Simulation summary

When the (11-20) surface of BaNiF6 [R-3m] (11.0 Å film) is calculated with PBEsol, the ionization potential (IP) is 8.31 eV.

When a (100) slab of NbWGe4 [C2/m, no. 12] (t_film = 12.5 Å) is calculated with r²SCAN, the near-Fermi-level density of states (DOS, window half-width ≈ 0.2 eV) is 0.490 states/eV per atom.

We ran PET-OMat-S (machine-learned potential) on a S_C center in Fe2CoGaC [P2/m, no. 10] (1 out of 6) and found that its substitutional energy is 1.07 eV.

When a (100) slab of Mg6AuZn [I4/mmm, no. 139] (t_film = 11.4 Å) is calculated with HSE06, the WF is 3.92 eV.